r2SCAN-D4/SMD//B3LYP-D4 run on aqueous cleavage of the Si-O bond of SiH(OSiH3)2-OSiH3 (a cluster model of hydrogen silsesquioxane) by water (helped by H3PO4), 3 additional explicit H₂O, etchant at 1 mol L⁻¹, associative reaction path (remark: this method missed its lab check; the change with temperature is unreliable) finished: base-10 logarithm of the per-bond Eyring rate in s⁻¹ at 80 °C and an etchant concentration of 1 mol L⁻¹ = 0.8, base-10 logarithm of the per-bond Eyring rate in s⁻¹ at 160 °C and an etchant concentration of 1 mol L⁻¹ = 1.0
LC-ωPBE-D3(BJ)/SMD//B3LYP-D4 run on aqueous cleavage of the Si-O bond of Si(OH)-O at a corner of the prism Si6O9, on the edge between its two triangles, whose other corners bear H (a cluster model of SiO2) by HF with H3O⁺, microsolvated by 3 additional H2O, c(preassociated etchant) = 1 mol/L, associative path (remark: this method missed its lab check; the change with temperature is unreliable) finished: log10 of the reaction rate per bond in 1/s from the Eyring equation at 80 °C with the preassociated etchant complex at 1 M = 0.7